DFT results

formula  symmetry  case  theory  remark  computed smallest direct gap [eV]  measured
Bi4O4TeSe  Cmmm  -1% uniaxial deformation along [010]  PBEsol  doubtful: the gap is so narrow that the bands may be crossed or inverted  1.088  -
HfPtSi  F-43m  -  HSE06@PBE  -  2.687  -
Sr3HfSn2O9  P4/mmm  -  LAK  -  3.573  -
rhombohedral WS2  -  under 0.5 GPa pressure  LDA  -  1.992  WS2 (3R, R3m) at ambient pressure: smallest direct gap = 2.06 eV (77 K, A exciton transition energy, exciton binding not added)